DFT results

the reaction 1/2 [Cu(Me-amd)]2(g) + 1/2 CH3CH2OH(g) → Cu(s) + HMe-amd(g) + 1/2 CH3CHO(g) (HMe-amd: N,N'-dimethylacetamidine, Me-amd: N,N'-dimethylacetamidinate) was studied in optB88-vdW//rev-vdW-DF2 (remark: this method missed its lab check, putting depositions too far uphill), where its reaction energy (electronic) equals -0.21 eV, its reaction free energy ΔG(T = 200 °C, pi = 1 bar for each gas) equals -0.72 eV, its reaction free energy ΔG(T = 300 °C, pi = 1 bar for each gas) equals -0.82 eV and its reaction free energy ΔG(T = 400 °C, pi = 1 bar for each gas) equals -0.92 eV.
the reaction Ni(dmap)2(g) + 2 AlH(CH3)2(g) → Ni(s) + 2 Al(dmap)(CH3)2(g) + H2(g) (dmap: 1-dimethylamino-2-propoxide) was studied in r2SCAN+rVV10//rev-vdW-DF2 (remark: this method missed its lab check, putting depositions too far uphill), where its reaction energy (electronic) equals -5.17 eV, its reaction free energy ΔG(T = 200 °C, pi = 1 bar for each gas) equals -4.80 eV, its reaction free energy ΔG(T = 300 °C, pi = 1 bar for each gas) equals -4.75 eV and its reaction free energy ΔG(T = 400 °C, pi = 1 bar for each gas) equals -4.69 eV.
Within rev-vdW-DF2, the reaction CoCp(CO)2(g) + 5 NH3(g) → Co(s) + 5 HCN(g) + 2 CO(g) + 15/2 H2(g) (remark: this method missed its lab check, putting depositions too far uphill) is found to have a reaction energy (electronic) of 11.81 eV, a reaction free energy ΔG(T = 200 °C, pi = 1 bar for each gas) of 4.44 eV, a reaction free energy ΔG(T = 300 °C, pi = 1 bar for each gas) of 3.29 eV and a reaction free energy ΔG(T = 400 °C, pi = 1 bar for each gas) of 2.12 eV.
the reaction 5 MoBr4(g) + 29/3 SiH3CH3(g) → Mo5Si3(s) + 20/3 SiBr3CH3(g) + 13 H2(g) + 3 CH4(g) was studied in RPBE//rev-vdW-DF2 (remark: this method missed its lab check, putting depositions too far uphill), where its reaction energy (electronic) equals -13.42 eV, its reaction free energy ΔG(T = 200 °C, pi = 1 bar for each gas) equals -16.30 eV, its reaction free energy ΔG(T = 300 °C, pi = 1 bar for each gas) equals -16.85 eV and its reaction free energy ΔG(T = 400 °C, pi = 1 bar for each gas) equals -17.41 eV.
the reaction TiCpCl3(g) + 7/6 Si3H8(g) → TiSi2(s) + 3/2 SiCl2(g) + 5/2 C2H4(g) + 13/6 H2(g) was studied in r2SCAN+rVV10//rev-vdW-DF2 (remark: this method missed its lab check, putting depositions too far uphill), where its reaction energy (electronic) equals 2.85 eV, its reaction free energy ΔG(T = 200 °C, pi = 1 bar for each gas) equals 0.47 eV, its reaction free energy ΔG(T = 300 °C, pi = 1 bar for each gas) equals -0.03 eV and its reaction free energy ΔG(T = 400 °C, pi = 1 bar for each gas) equals -0.53 eV.
Within RPBE//rev-vdW-DF2, the reaction Ru(C6H6)(chd)(g) + AlH3(N(CH3)3)(g) → RuAl(s) + C6H6(g) + 3/4 N(CH3)3(g) + 13/4 C2H4(g) + 1/4 HCN(g) (chd: 1,3-cyclohexadiene) (remark: this method missed its lab check, putting depositions too far uphill) is found to have a reaction energy (electronic) of -1.91 eV, a reaction free energy ΔG(T = 200 °C, pi = 1 bar for each gas) of -4.45 eV, a reaction free energy ΔG(T = 300 °C, pi = 1 bar for each gas) of -4.97 eV and a reaction free energy ΔG(T = 400 °C, pi = 1 bar for each gas) of -5.49 eV.
Within rev-vdW-DF2, the reaction Ru(chd)(CO)3(g) + 1/3 O3(g) → Ru(s) + C6H6(g) + 3 CO(g) + H2O(g) (chd: 1,3-cyclohexadiene) (remark: this method missed its lab check, putting depositions too far uphill) is found to have a reaction energy (electronic) of -0.26 eV, a reaction free energy ΔG(T = 200 °C, pi = 1 bar for each gas) of -2.98 eV, a reaction free energy ΔG(T = 300 °C, pi = 1 bar for each gas) of -3.51 eV and a reaction free energy ΔG(T = 400 °C, pi = 1 bar for each gas) of -4.03 eV.
Within r2SCAN+rVV10//rev-vdW-DF2, the reaction Mo(PhEt)2(g) + 8 HCOOH(g) → Mo(s) + PhEt(g) + 16 CO(g) + 13 H2(g) (PhEt: ethylbenzene) (remark: this method missed its lab check, putting depositions too far uphill) is found to have a reaction energy (electronic) of 21.19 eV, a reaction free energy ΔG(T = 200 °C, pi = 1 bar for each gas) of 3.64 eV, a reaction free energy ΔG(T = 300 °C, pi = 1 bar for each gas) of 0.69 eV and a reaction free energy ΔG(T = 400 °C, pi = 1 bar for each gas) of -2.28 eV.
Within optB88-vdW//rev-vdW-DF2, the reaction Rh(CH2CHCHCH2)Cp(g) + 15/2 H2(g) → Rh(s) + CH2CHCHCH2(g) + 5 CH4(g) (remark: this method missed its lab check, putting depositions too far uphill) is found to have a reaction energy (electronic) of -6.20 eV, a reaction free energy ΔG(T = 200 °C, pi = 1 bar for each gas) of -4.07 eV, a reaction free energy ΔG(T = 300 °C, pi = 1 bar for each gas) of -3.87 eV and a reaction free energy ΔG(T = 400 °C, pi = 1 bar for each gas) of -3.63 eV.
the reaction Ni(dmap)2(g) + 3 SiH2I2(g) → NiSi(s) + 2 SiI3OCH(CH2N(CH3)2)(CH3)(g) + 3 H2(g) (dmap: 1-dimethylamino-2-propoxide) was studied in optB88-vdW//rev-vdW-DF2 (remark: this method missed its lab check, putting depositions too far uphill), where its reaction energy (electronic) equals -3.58 eV, its reaction free energy ΔG(T = 200 °C, pi = 1 bar for each gas) equals -3.98 eV, its reaction free energy ΔG(T = 300 °C, pi = 1 bar for each gas) equals -4.05 eV and its reaction free energy ΔG(T = 400 °C, pi = 1 bar for each gas) equals -4.13 eV.
the reaction Pt(acac)2(g) + 6 H2O(g) → Pt(s) + 10 CO(g) + 13 H2(g) (acac: acetylacetonate) was studied in r2SCAN+rVV10//rev-vdW-DF2 (remark: this method missed its lab check, putting depositions too far uphill), where its reaction energy (electronic) equals 16.96 eV, its reaction free energy ΔG(T = 200 °C, pi = 1 bar for each gas) equals 3.50 eV, its reaction free energy ΔG(T = 300 °C, pi = 1 bar for each gas) equals 1.33 eV and its reaction free energy ΔG(T = 400 °C, pi = 1 bar for each gas) equals -0.85 eV.
Within RPBE//rev-vdW-DF2, the reaction 1/2 [ScCl3]2(g) + 5/2 SiH2Cl2(g) → ScSi(s) + 3/2 SiHCl3(g) + 7/2 HCl(g) (remark: this method missed its lab check, putting depositions too far uphill) is found to have a reaction energy (electronic) of 3.91 eV, a reaction free energy ΔG(T = 200 °C, pi = 1 bar for each gas) of 2.85 eV, a reaction free energy ΔG(T = 300 °C, pi = 1 bar for each gas) of 2.64 eV and a reaction free energy ΔG(T = 400 °C, pi = 1 bar for each gas) of 2.44 eV.
the reaction Cu(hfac)(cod)(g) + 2 Al(C2H5)3(g) → CuAl2(s) + cod(g) + 3/5 CHCCHCCF2(g) + 6 C2H4(g) + 2 CO(g) + 1/2 H2(g) + 24/5 HF(g) (cod: 1,5-cyclooctadiene, hfac: hexafluoroacetylacetonate) was studied in optB88-vdW//rev-vdW-DF2 (remark: this method missed its lab check, putting depositions too far uphill), where its reaction energy (electronic) equals 7.44 eV, its reaction free energy ΔG(T = 200 °C, pi = 1 bar for each gas) equals -1.76 eV, its reaction free energy ΔG(T = 300 °C, pi = 1 bar for each gas) equals -3.50 eV and its reaction free energy ΔG(T = 400 °C, pi = 1 bar for each gas) equals -5.22 eV.
Within optB88-vdW//rev-vdW-DF2, the reaction Co(iPr-dad)2(g) + 2/3 Si3H8(g) → CoSi2(s) + 4 CH3CCH(g) + 4 HCN(g) + 26/3 H2(g) (iPr-dad: 1,4-diisopropyl-1,4-diazabutadiene) (remark: this method missed its lab check, putting depositions too far uphill) is found to have a reaction energy (electronic) of 14.24 eV, a reaction free energy ΔG(T = 200 °C, pi = 1 bar for each gas) of 1.75 eV, a reaction free energy ΔG(T = 300 °C, pi = 1 bar for each gas) of -0.41 eV and a reaction free energy ΔG(T = 400 °C, pi = 1 bar for each gas) of -2.59 eV.